Calculated properties

Task: estimate the PET-OMat-S (machine-learned potential) result for Pt₈Ni intermetallic (I4/mmm).
Answer: volume 15.1 Å³/atom

Task: estimate the HSE06 hybrid DFT result for a neutral Ge-on-As antisite in BaGeAs2O8 (C2/m) (36-atom cell).
Answer: calculated widest gap near the Fermi level 2.854 eV, calculated gap between filled and empty levels 2.076 eV, net spin moment of the cell 1 μB and largest spin moment on one atom 0.756 μB

Q: What does r2SCAN meta-GGA give for Cu₂GaBSe₂S₂ (Ama2)?
A: The energy of mixing from Cu2GaBSe4 and Cu2GaBS4 in the Ama2 structure is 7.81 meV/atom.

Q: What does DFT (PBEsol) give for BaGe₃Te₄ (Pm)?
A: The calculated band gap is 0.51 eV.

Q: What does AM05 give for Nb₃Ir intermetallic (Pm3̄n)?
A: The density of states within about 0.4 eV of the Fermi level is 0.767 states/eV per atom.

Q: What does HSE06 hybrid DFT give for Tl₂Pd₃Se₄ (thallium palladium selenide) (Fmmm)?
A: The energy of formation is -0.53 eV/atom.

Q: What does r2SCAN meta-GGA give for Al₂SnSe (aluminum tin selenide) (I4̄2d)?
A: The volume is 26.8 Å³/atom.

Task: estimate the HSE06 hybrid DFT result for CuSnBiSe₃ (copper tin bismuth selenide) (P2₁/m).
Answer: shortest distance between two atoms 2.498 Å

Q: What does HSE06 hybrid DFT give for Pb₄SnS₃Se₂(010) (Cm) (4.2 Å thin film)?
A: The mean distance to the nearest neighbour is 2.695 Å, the distance between the film's outermost nuclei is 2.417 Å and the shortest distance between two atoms is 2.600 Å.

Task: estimate the HSE06 hybrid DFT result for V_Au× (12-fold site) in Mg₈Au₃Bi₂ intermetallic (Cmmm) (26 atoms/cell) (remark: doubtful).
Answer: density of states within about 0.4 eV of the Fermi level 0.261 states/eV per atom

Task: estimate the PET-MAD-S 1.6+D3(BJ) (machine-learned potential) result for CsAlSe₂ (cesium aluminum selenide) (Ama2).
Answer: lowest optical phonon at the zone centre (negative if imaginary) 28.77 cm⁻¹

Q: What does DFT (PBEsol) give for Fe₂Sn₁₃ intermetallic (P1̄)?
A: The volume is 24.9 Å³/atom.